## Nb2B (space group I4/mcm), (103) facet
DFT (r2SCAN) results
γ_surf: 2.94 J m⁻²

## Fe9O10 (space group P-1), (001) facet
r²SCAN+U+rVV10 results
γ_surf: 0.33 J m⁻²

## La3ThW6O24 (space group P1)
hybrid DFT (HSE06) results
ΔHf: -2.68 eV/atom

## Zr2O3 (space group P4_2/nmc), (103) facet
DFT (r2SCAN) results
γ_surf: 1.71 J m⁻²

## Ba3IrO6 (space group C2/m)
DFT (r2SCAN) results
atomic volume: 16.8 Å³ per atom

## LaPrNi8Ru2 (space group Pmm2)
DFT (r2SCAN) results
mass per unit volume: 8.91 g/cm3
energy relative to the most stable decomposition products: 99 meV atom⁻¹
DOS(EF): 0.87 per eV per atom

## AcVO4 (space group P2_1/c)
DFT (r2SCAN) results
bulk elastic modulus: 98 GPa

## Ni3Sn2Sb (space group Immm), (001) surface
the study of adsorption in HSE06+D4 (starting from r²SCAN's structures) results
remark: on one of two sides that nearly tie
ΔE_ads of H (HSE06-D4): -0.30 eV
E_ads(H) − E_ads(S) (HSE06+D4): 1.04 eV